Q: What does transition-state theory with Eckart tunneling on PBE0-D3(BJ)//ωB97X-D3(BJ) give for the gas-phase ligand exchange WO(CH3)3Cl + Al(CH3)3 → WO(CH3)4 + Al(CH3)2Cl (remark: not checked against measurements; overstated, as the saddle lies below the reactants)?
A: The log10 of the rate constant in cm³ molecule⁻¹ s⁻¹ (100 °C, high-pressure limit) is -12.1, the log10 of the rate constant in cm³ molecule⁻¹ s⁻¹ (200 °C, high-pressure limit) is -13.1, the log10 of the rate constant in cm³ molecule⁻¹ s⁻¹ (300 °C, high-pressure limit) is -13.6 and the log10 of the rate constant in cm³ molecule⁻¹ s⁻¹ (400 °C, high-pressure limit) is -14.0.

Q: What does transition-state theory with Eckart tunneling on r²SCAN-D4//ωB97X-D3(BJ) give for the gas-phase abstraction Ti(CH3CH(CH3)O)4 + CH3 → Ti(CH3CH(CH2)O)(CH3CH(CH3)O)3 + CH4 (remark: not checked against measurements)?
A: The log10 of the rate constant in cm³ molecule⁻¹ s⁻¹ (100 °C, high-pressure limit) is -18.2, the log10 of the rate constant in cm³ molecule⁻¹ s⁻¹ (200 °C, high-pressure limit) is -17.4, the log10 of the rate constant in cm³ molecule⁻¹ s⁻¹ (300 °C, high-pressure limit) is -16.8 and the log10 of the rate constant in cm³ molecule⁻¹ s⁻¹ (400 °C, high-pressure limit) is -16.3.

Task: estimate the transition-state theory with Eckart tunneling on PW6B95-D3(BJ)//ωB97X-D3(BJ) result for the gas-phase oxidative-addition pathway from Pt(CH3)2(CO) + CH3OH to PtH(CH3O)(CH3)2(CO) (remark: the same calculation in ωB97M-V missed its lab check on rates; may be far slower at low pressure).
Answer: log10 of the rate constant in cm³ molecule⁻¹ s⁻¹ (100 °C, high-pressure limit) -30.7, log10 of the rate constant in cm³ molecule⁻¹ s⁻¹ (200 °C, high-pressure limit) -27.3, log10 of the rate constant in cm³ molecule⁻¹ s⁻¹ (300 °C, high-pressure limit) -25.0 and log10 of the rate constant in cm³ molecule⁻¹ s⁻¹ (400 °C, high-pressure limit) -23.4

Q: What does transition-state theory with Eckart tunneling on ωB97M-V//ωB97X-D3(BJ) give for the gas-phase protolysis MoCp2Cl2 + HCl → MoCpCl3 + CpH (remark: this method missed its lab check on rates; part of the path wasn't followed, so the barrier may be higher; needs a change of spin, so may be far slower; another path, which needs no crossing of spins, may set the rate)?
A: The log10 of the rate constant in cm³ molecule⁻¹ s⁻¹ (100 °C, triplet path, high-pressure limit) is -31.0, the log10 of the rate constant in cm³ molecule⁻¹ s⁻¹ (200 °C, triplet path, high-pressure limit) is -27.2, the log10 of the rate constant in cm³ molecule⁻¹ s⁻¹ (300 °C, triplet path, high-pressure limit) is -24.6 and the log10 of the rate constant in cm³ molecule⁻¹ s⁻¹ (400 °C, triplet path, high-pressure limit) is -22.8.

Task: estimate the transition-state theory with Eckart tunneling on PBE0-D3(BJ)//ωB97X-D3(BJ) result for the gas-phase formation of GaH2(CH3) and CH4 from GaH(CH3)2 and H2 by protonolysis (remark: the same calculation in ωB97M-V missed its lab check on rates).
Answer: log10 of the rate constant in cm³ molecule⁻¹ s⁻¹ (100 °C, high-pressure limit) -28.0, log10 of the rate constant in cm³ molecule⁻¹ s⁻¹ (200 °C, high-pressure limit) -24.8, log10 of the rate constant in cm³ molecule⁻¹ s⁻¹ (300 °C, high-pressure limit) -22.5 and log10 of the rate constant in cm³ molecule⁻¹ s⁻¹ (400 °C, high-pressure limit) -21.0

Task: estimate the transition-state theory with Eckart tunneling on r²SCAN-D4//ωB97X-D3(BJ) result for the gas-phase formation of SiCl(CH3)(OH)2 and CH4 from SiCl(CH3)2(OH) and H2O by protonolysis (remark: the same calculation in ωB97M-V missed its lab check on rates).
Answer: log10 of the rate constant in cm³ molecule⁻¹ s⁻¹ (100 °C, high-pressure limit) -34.9, log10 of the rate constant in cm³ molecule⁻¹ s⁻¹ (200 °C, high-pressure limit) -30.7, log10 of the rate constant in cm³ molecule⁻¹ s⁻¹ (300 °C, high-pressure limit) -27.9 and log10 of the rate constant in cm³ molecule⁻¹ s⁻¹ (400 °C, high-pressure limit) -26.0

Q: What does transition-state theory with Eckart tunneling on CCSD(T)//ωB97X-D3(BJ) give for the gas-phase formation of SiCl4 and HF from SiCl3F and HCl by protonolysis (remark: the same calculation in ωB97M-V missed its lab check on rates)?
A: The log10 of the rate constant in cm³ molecule⁻¹ s⁻¹ (100 °C, high-pressure limit) is -39.8, the log10 of the rate constant in cm³ molecule⁻¹ s⁻¹ (200 °C, high-pressure limit) is -34.2, the log10 of the rate constant in cm³ molecule⁻¹ s⁻¹ (300 °C, high-pressure limit) is -30.5 and the log10 of the rate constant in cm³ molecule⁻¹ s⁻¹ (400 °C, high-pressure limit) is -27.9.

Task: estimate the transition-state theory with Eckart tunneling on ωB97M-V//ωB97X-D3(BJ) result for the gas-phase ligand exchange TaF5 + In(CH3)3 → Ta(CH3)F4 + In(CH3)2F (remark: not checked against measurements; in ωB97M-V at 300 °C it's limited by the products' separation, so only an upper bound; overstated, as the saddle lies below the reactants).
Answer: log10 of the rate constant in cm³ molecule⁻¹ s⁻¹ (100 °C, high-pressure limit) -15.7, log10 of the rate constant in cm³ molecule⁻¹ s⁻¹ (200 °C, high-pressure limit) -14.2, log10 of the rate constant in cm³ molecule⁻¹ s⁻¹ (300 °C, high-pressure limit) -13.3 and log10 of the rate constant in cm³ molecule⁻¹ s⁻¹ (400 °C, high-pressure limit) -12.7

Task: estimate the transition-state theory with Eckart tunneling on r²SCAN-D4//ωB97X-D3(BJ) result for the exchange reaction AlH(CH3)2(g) + SiH(CH3)3(g) → AlH2(CH3)(g) + Si(CH3)4(g) (remark: not checked against measurements).
Answer: log10 of the rate constant in cm³ molecule⁻¹ s⁻¹ (100 °C, high-pressure limit) -26.6, log10 of the rate constant in cm³ molecule⁻¹ s⁻¹ (200 °C, high-pressure limit) -24.2, log10 of the rate constant in cm³ molecule⁻¹ s⁻¹ (300 °C, high-pressure limit) -22.6 and log10 of the rate constant in cm³ molecule⁻¹ s⁻¹ (400 °C, high-pressure limit) -21.4

Q: What does transition-state theory with Eckart tunneling on r²SCAN-D4//ωB97X-D3(BJ) give for the reaction RuOF4(g) + SiH2Cl2(g) → RuO(SiHCl2)F3(g) + HF(g) (remark: not checked against measurements)?
A: The log10 of the rate constant in cm³ molecule⁻¹ s⁻¹ (100 °C, high-pressure limit) is -29.5, the log10 of the rate constant in cm³ molecule⁻¹ s⁻¹ (200 °C, high-pressure limit) is -26.4, the log10 of the rate constant in cm³ molecule⁻¹ s⁻¹ (300 °C, high-pressure limit) is -24.3 and the log10 of the rate constant in cm³ molecule⁻¹ s⁻¹ (400 °C, high-pressure limit) is -22.8.

Task: estimate the transition-state theory with Eckart tunneling on r²SCAN-D4//ωB97X-D3(BJ) result for the gas-phase protolysis Mo(CH2CHCH2)Cp(CO)2 + (CH3)2NNH2 → Mo(CH3N(CH3)NH)Cp(CO)2 + CH3CHCH2 (remark: the same calculation in ωB97M-V missed its lab check on rates).
Answer: log10 of the rate constant in cm³ molecule⁻¹ s⁻¹ (100 °C, high-pressure limit) -28.0, log10 of the rate constant in cm³ molecule⁻¹ s⁻¹ (200 °C, high-pressure limit) -25.4, log10 of the rate constant in cm³ molecule⁻¹ s⁻¹ (300 °C, high-pressure limit) -23.7 and log10 of the rate constant in cm³ molecule⁻¹ s⁻¹ (400 °C, high-pressure limit) -22.4

Task: estimate the transition-state theory with Eckart tunneling on r²SCAN-D4//ωB97X-D3(BJ) result for the gas-phase formation of Hf(OH)2Cl2 and HCl from Hf(OH)Cl3 and H2O by protonolysis (remark: the same calculation in ωB97M-V missed its lab check on rates).
Answer: log10 of the rate constant in cm³ molecule⁻¹ s⁻¹ (100 °C, high-pressure limit) -14.5, log10 of the rate constant in cm³ molecule⁻¹ s⁻¹ (200 °C, high-pressure limit) -14.1, log10 of the rate constant in cm³ molecule⁻¹ s⁻¹ (300 °C, high-pressure limit) -13.9 and log10 of the rate constant in cm³ molecule⁻¹ s⁻¹ (400 °C, high-pressure limit) -13.6

Task: estimate the transition-state theory with Eckart tunneling on CCSD(T)//ωB97X-D3(BJ) (ωB97X-V for some structures) result for the reaction WOF4(g) + SiHCl3(g) → WO(SiCl3)F3(g) + HF(g) (remark: not checked against measurements; its basis overbinds saddles with such heavy atoms, so the barrier is probably too low).
Answer: log10 of the rate constant in cm³ molecule⁻¹ s⁻¹ (100 °C, high-pressure limit) -43.6, log10 of the rate constant in cm³ molecule⁻¹ s⁻¹ (200 °C, high-pressure limit) -37.5, log10 of the rate constant in cm³ molecule⁻¹ s⁻¹ (300 °C, high-pressure limit) -33.5 and log10 of the rate constant in cm³ molecule⁻¹ s⁻¹ (400 °C, high-pressure limit) -30.7

Q: What does transition-state theory with Eckart tunneling on ωB97M-V//ωB97X-D3(BJ) give for the exchange reaction GeH4(g) + SiCl4(g) → GeH3Cl(g) + SiHCl3(g) (remark: not checked against measurements)?
A: The log10 of the rate constant in cm³ molecule⁻¹ s⁻¹ (100 °C, high-pressure limit) is -41.4, the log10 of the rate constant in cm³ molecule⁻¹ s⁻¹ (200 °C, high-pressure limit) is -35.4, the log10 of the rate constant in cm³ molecule⁻¹ s⁻¹ (300 °C, high-pressure limit) is -31.4 and the log10 of the rate constant in cm³ molecule⁻¹ s⁻¹ (400 °C, high-pressure limit) is -28.6.

Task: estimate the transition-state theory with Eckart tunneling on PBE0-D3(BJ)//ωB97X-D3(BJ) result for the gas-phase oxidative-addition pathway from CoH(PF3)3 + Si2H6 to CoH(SiH3)2(PF3)3 (remark: the same calculation in ωB97M-V missed its lab check on rates; overstated, as the saddle lies below the reactants; may be far slower at low pressure).
Answer: log10 of the rate constant in cm³ molecule⁻¹ s⁻¹ (100 °C, high-pressure limit) -11.6, log10 of the rate constant in cm³ molecule⁻¹ s⁻¹ (200 °C, high-pressure limit) -12.4, log10 of the rate constant in cm³ molecule⁻¹ s⁻¹ (300 °C, high-pressure limit) -12.8 and log10 of the rate constant in cm³ molecule⁻¹ s⁻¹ (400 °C, high-pressure limit) -13.2

Task: estimate the transition-state theory with Eckart tunneling on PBE0-D3(BJ)//ωB97X-D3(BJ) result for the gas-phase formation of SiHF3 and CH4 from SiHF2CH3 and HF by protonolysis (remark: the same calculation in ωB97M-V missed its lab check on rates).
Answer: log10 of the rate constant in cm³ molecule⁻¹ s⁻¹ (100 °C, high-pressure limit) -30.9, log10 of the rate constant in cm³ molecule⁻¹ s⁻¹ (200 °C, high-pressure limit) -27.3, log10 of the rate constant in cm³ molecule⁻¹ s⁻¹ (300 °C, high-pressure limit) -24.8 and log10 of the rate constant in cm³ molecule⁻¹ s⁻¹ (400 °C, high-pressure limit) -23.1

Q: What does transition-state theory with Eckart tunneling on ωB97M-V//ωB97X-D3(BJ) give for the reaction TaBr5(g) + Si2Cl6(g) → Ta(SiCl3)Br4(g) + SiBrCl3(g) (remark: not checked against measurements)?
A: The log10 of the rate constant in cm³ molecule⁻¹ s⁻¹ (100 °C, high-pressure limit) is -41.3, the log10 of the rate constant in cm³ molecule⁻¹ s⁻¹ (200 °C, high-pressure limit) is -36.0, the log10 of the rate constant in cm³ molecule⁻¹ s⁻¹ (300 °C, high-pressure limit) is -32.5 and the log10 of the rate constant in cm³ molecule⁻¹ s⁻¹ (400 °C, high-pressure limit) is -30.0.

Task: estimate the transition-state theory with Eckart tunneling on CCSD(T)//ωB97X-D3(BJ) result for the gas-phase formation of SiH2BrI and HI from SiH2I2 and HBr by protonolysis (remark: the same calculation in ωB97M-V missed its lab check on rates; its basis overbinds saddles with such heavy atoms, so the barrier is probably too low).
Answer: log10 of the rate constant in cm³ molecule⁻¹ s⁻¹ (100 °C, high-pressure limit) -34.1, log10 of the rate constant in cm³ molecule⁻¹ s⁻¹ (200 °C, high-pressure limit) -29.6, log10 of the rate constant in cm³ molecule⁻¹ s⁻¹ (300 °C, high-pressure limit) -26.7 and log10 of the rate constant in cm³ molecule⁻¹ s⁻¹ (400 °C, high-pressure limit) -24.6

Q: What does transition-state theory with Eckart tunneling on PW6B95-D3(BJ)//ωB97X-D3(BJ) give for the exchange reaction CuCl(g) + GeH4(g) → CuH(g) + GeH3Cl(g) (remark: not checked against measurements)?
A: The log10 of the rate constant in cm³ molecule⁻¹ s⁻¹ (100 °C, high-pressure limit) is -16.6, the log10 of the rate constant in cm³ molecule⁻¹ s⁻¹ (200 °C, high-pressure limit) is -15.0, the log10 of the rate constant in cm³ molecule⁻¹ s⁻¹ (300 °C, high-pressure limit) is -14.2 and the log10 of the rate constant in cm³ molecule⁻¹ s⁻¹ (400 °C, high-pressure limit) is -13.7.

Q: What does transition-state theory with Eckart tunneling on r²SCAN-D4//ωB97X-D3(BJ) give for the exchange reaction RhCl(PF3)2(g) + SiH(CH3)3(g) → RhH(PF3)2(g) + SiCl(CH3)3(g) (remark: not checked against measurements; one step's saddle wasn't found in DFT; overstated, as the saddle lies below the reactants)?
A: The log10 of the rate constant in cm³ molecule⁻¹ s⁻¹ (100 °C, high-pressure limit) is -9.6, the log10 of the rate constant in cm³ molecule⁻¹ s⁻¹ (200 °C, high-pressure limit) is -9.7, the log10 of the rate constant in cm³ molecule⁻¹ s⁻¹ (300 °C, high-pressure limit) is -10.3 and the log10 of the rate constant in cm³ molecule⁻¹ s⁻¹ (400 °C, high-pressure limit) is -11.0.

Task: estimate the transition-state theory with Eckart tunneling on PW6B95-D3(BJ)//ωB97X-D3(BJ) (ωB97X-V for some structures) result for the gas-phase formation of WH2Br3 and HBr from WHBr4 and H2 by protonolysis (remark: the same calculation in ωB97M-V missed its lab check on rates; strong spin-orbit coupling is left out).
Answer: log10 of the rate constant in cm³ molecule⁻¹ s⁻¹ (100 °C, high-pressure limit) -24.5, log10 of the rate constant in cm³ molecule⁻¹ s⁻¹ (200 °C, high-pressure limit) -21.8, log10 of the rate constant in cm³ molecule⁻¹ s⁻¹ (300 °C, high-pressure limit) -20.0 and log10 of the rate constant in cm³ molecule⁻¹ s⁻¹ (400 °C, high-pressure limit) -18.7

Task: estimate the transition-state theory with Eckart tunneling on r²SCAN-D4//ωB97X-D3(BJ) result for the gas-phase ligand exchange Ti(N(CH3)2)2Cl2 + Si2H6 → TiH(N(CH3)2)Cl2 + CH3N(CH3)SiH2SiH3 (remark: not checked against measurements).
Answer: log10 of the rate constant in cm³ molecule⁻¹ s⁻¹ (100 °C, high-pressure limit) -23.7, log10 of the rate constant in cm³ molecule⁻¹ s⁻¹ (200 °C, high-pressure limit) -22.0, log10 of the rate constant in cm³ molecule⁻¹ s⁻¹ (300 °C, high-pressure limit) -20.9 and log10 of the rate constant in cm³ molecule⁻¹ s⁻¹ (400 °C, high-pressure limit) -20.1

Q: What does transition-state theory with Eckart tunneling on PW6B95-D3(BJ)//ωB97X-D3(BJ) give for the exchange reaction WH(O)F3(g) + BH3(g) → WH2(O)F2(g) + BH2F(g) (remark: not checked against measurements; in ωB97M-V at 300 °C it's limited by collisions, so only an upper bound; overstated, as the saddle lies below the reactants)?
A: The log10 of the rate constant in cm³ molecule⁻¹ s⁻¹ (100 °C, high-pressure limit) is -9.2, the log10 of the rate constant in cm³ molecule⁻¹ s⁻¹ (200 °C, high-pressure limit) is -9.2, the log10 of the rate constant in cm³ molecule⁻¹ s⁻¹ (300 °C, high-pressure limit) is -9.2 and the log10 of the rate constant in cm³ molecule⁻¹ s⁻¹ (400 °C, high-pressure limit) is -9.3.

Task: estimate the transition-state theory with Eckart tunneling on ωB97M-V//ωB97X-D3(BJ) result for the gas-phase abstraction Si(CH3)4 + CF3 → Si(CH2)(CH3)3 + CHF3.
Answer: log10 of the rate constant in cm³ molecule⁻¹ s⁻¹ (100 °C, high-pressure limit) -17.0, log10 of the rate constant in cm³ molecule⁻¹ s⁻¹ (200 °C, high-pressure limit) -16.3, log10 of the rate constant in cm³ molecule⁻¹ s⁻¹ (300 °C, high-pressure limit) -15.8 and log10 of the rate constant in cm³ molecule⁻¹ s⁻¹ (400 °C, high-pressure limit) -15.4